Computed values

monoclinic hafnium(IV) oxide (P21/c, monoclinic), Co-for-Hf substitution, +1 charge state, S = 1, near-C1 symmetry / DD-PBE0 on HSE06 geometries (remark: a lower, rearranged state exists; the ground state is unsure) / integrated spin density summed over all Co sites: 1.20 electrons / integrated spin density summed over all Hf sites: -0.01 electrons / integrated spin density summed over all O sites: 0.81 electrons